DFT results

formula; symmetry; system; functional; remark; result
hexagonal Pd2Si (palladium silicide); P-62m; isolated [0001] nanowire with a diameter of 0.79 nm, made, wire stoichiometry Pd8Si4, 12 atoms in the 1D unit cell, temperature 300 K, axial current flow; RPBE on rescaled r²SCAN geometries; "not checked against measurements; very sensitive to the Fermi level"; "ballistic conductance (Fermi level shifted by -0.2 eV) 2.45 G₀; ballistic conductance (Fermi level shifted by -0.1 eV) 2.83 G₀; ballistic conductance (Fermi level shifted by +0.1 eV) 1.24 G₀; ballistic conductance (Fermi level shifted by +0.2 eV) 1.01 G₀"
adsorbed I2 on silicon-terminated MoSi2(10-11) (hexagonal polymorph); -; -; optB88-vdW//rev-vdW-DF2; "the same calculation in rev-vdW-DF2 missed its lab check; some starts fell apart, so it may be short-lived"; "adsorption energy (negative if bound) -1.00 eV; formation energy (against HI(g) and H2(g)) -1.04 eV"
gas-phase electron-impact reaction e + NiPr → CH3CHN⁺ + CH3 + 2e with rearrangement of the cation; -; parent molecule: isopropylnitrene; ωB97M-V//ωB97X-D3(BJ); not checked against measurements; thermochemical threshold energy at 0 K 7.28 eV
monoclinic InGaZnO4 (indium gallium zinc oxide); P2/m; V_O defect, row-ordered Ga/Zn, charge state +2, at the O site coordinated to 1 Ga (1.94 Å) and 3 In (2.21–2.23 Å); DFT (r2SCAN); -; "Bader charge of Ga (one atom 2.2 Å from the defect's centre) 1.86 e; Bader charge of O (one atom 2.3 Å from the defect's centre) -1.29 e; Bader charge of In (one atom 2.3 Å from the defect's centre) 1.91 e; Bader charge of In (mean over 2 atoms 2.4 Å from the defect's centre) 1.88 e; Bader charge of O (mean over 4 atoms 2.7 Å from the defect's centre) -1.28 e; Bader charge of O (one atom 2.9 Å from the defect's centre) -1.28 e"
zinc blende AlN with Ca on 8.33% of the cation sites and Ta on 4.17% of the cation sites; -; stress-free, one quasi-random Al42Ca4Ta2N48 cell; HSE06 on r²SCAN+rVV10 geometries; this method missed its lab check; calculated band gap (counting any defect levels) 2.7 eV
gas-phase dissociative electron attachment e⁻ + SiH(OMe) → SiH⁻ + OCH3; -; -; r²SCAN-D4//ωB97X-D3(BJ); not checked against measurements; thermochemical threshold energy at 0 K 2.94 eV
antipolar orthorhombic (Pbca) HfO2 doped with 12.5 cat.% Er, charge-compensated by oxygen vacancies on 3.12% of the O sites; -; fully relaxed, single Hf28Er4O62 SQS; DFT (LDA); not checked against measurements; energy relative to the polar Pca21 phase -3.0 meV per formula unit
interstitial C at the coincidence interface of B20 CoSi(001) with Ru(0001); -; solute coverage 1 atom per 0.96 nm², 5:15 coincidence cell, 11.6° rotation, Ru strained 2.5% and -1.4%; DFT-PBEsol; "not checked against measurements; an idealized interface, with no sites tried inside the Ru; the interface was relaxed in a higher electronic state"; segregation energy from an interstitial site in bulk CoSi (negative if bound) (most stable site) -3.46 eV
Cu(111) (clean surface); -; "reaction [C2H3O2]* + MoCl5 → Cl* + [C2H3O2]MoCl4* at a full inhibitor layer of acetic acid (bound by AcOH → C2H3O2* + ½ H2; 6.7 per nm²), simulation cell cross-section 1.48 nm²"; rev-vdW-DF2//r²SCAN+rVV10; not checked against measurements; reaction energy (from the separated reactants to the adsorbed products) -0.56 eV
fluorinated α-Al2O3(0001) with 10.2×10¹⁴ F/cm²; -; ligand transfer F* + HCl → Cl* + HF, which hands Cl to a top Al atom (originally bonded to 2 O and 2 F), 1.37 nm^2 surface supercell; r²SCAN+rVV10; "not checked against measurements; the starting site has a lower form"; "adsorption energy before reaction (negative if bound) -0.45 eV; reaction energy (from the separated reactants to the separated products) 0.20 eV; reaction energy (from the separated reactants to the adsorbed products, before desorption) -0.07 eV; desorption energy of the gaseous product 0.27 eV"
diamond-cubic Ge; Fd-3m; W on Ge's site, in its lowest form at each charge; hybrid DFT (HSE06); the spin is unsure; "transition level above the valence band top at a hydrostatic volume change of -1.5% (0/-1) 0.715 eV; transition level above the valence band top at -2% biaxial strain in the (001) plane in the most favourable orientation (0/-1) 0.576 eV"
gas-phase ion-pair formation e⁻ + WO2(NEtMe)2 → WO2(NEtMe)⁻ + NEtMe⁺ (rearranged) + e⁻; -; -; PBE0-D3(BJ)//ωB97X-D3(BJ); not checked against measurements; thermochemical threshold energy at 0 K 7.43 eV
Br–La pair (neutral atoms, isolated); -; lowest state identified, atoms colliding head-on, vs. initial relative kinetic energy; scalar-relativistic PBE0; not checked against measurements; "distance of closest approach (at 1 eV) 1.991 Å; distance of closest approach (at 3 eV) 1.921 Å; distance of closest approach (at 10 eV) 1.763 Å; distance of closest approach (at 30 eV) 1.537 Å; distance of closest approach (at 100 eV) 1.230 Å; distance of closest approach (at 300 eV) 0.944 Å"
Cl substituting for Al at the coincidence interface of Al-terminated θ-CuAl2(001) with O-terminated α-quartz SiO2(0001); -; substituting on the most open Al site, one solute atom per 1.08 nm², matched at 3:5 surface cells, rotated by 15°, SiO2 strained by 3.5% and -0.4%; DFT (r2SCAN); "not checked against measurements; an idealized interface, with no sites tried inside the SiO2; the partner has distorted; the solute relaxes over 1 Å off that site"; segregation energy from a substitutional site in bulk CuAl2 (negative if bound) -1.03 eV
reaction Ru(Me-amd)* + O* → Ru(CH3NC(CH2)NCH3)* + OH* on Ru(10-11); -; Me-amd: N,N'-dimethylacetamidinate; harmonic transition-state theory on RPBE//rev-vdW-DF2; the barrier may be too low, as DFT didn't follow the whole path; "log10 of the forward rate constant in s⁻¹ (200 °C, per site at unit coverages) 5.6; log10 of the forward rate constant in s⁻¹ (300 °C, per site at unit coverages) 6.9; log10 of the forward rate constant in s⁻¹ (400 °C, per site at unit coverages) 7.8; log10 of the backward rate constant in s⁻¹ (300 °C, per site at unit coverages) 8.8"
Br2(a) → 2 Br(a) on WSi2(112) (tetragonal, Si termination); -; -; harmonic transition-state theory on optB88-vdW//rev-vdW-DF2; "the same calculation in rev-vdW-DF2 missed its lab check on barriers; no saddle, as the path falls straight to the products; a reactant or product has no intact minimum"; log10 of the backward rate constant in s⁻¹ (300 °C, per site at unit coverages) -2.3